Calculated properties

TASK gives a Si dangling bond (backed by three Si, a model of the Pb1 centre) near the interface of SiO2 on Si(001) (model 3) (1.1 Å into the Si from interface 1) (remark: one site in one model; one charge is only metastable; the same calculation in HSE06 failed its lab check) a Fermi energy relative to the Si VBM at which charge states +1 and 0 are equally stable of -0.20 eV.